{"compound": "YAl3N4", "space_group": "Cm", "system": "point defect Nb_Y, atomically ordered alloy", "method": "DFT (r2SCAN)", "remark": "this charge state isn't settled", "Bader charge of the Nb atom in charge state 0 [e]": 1.69}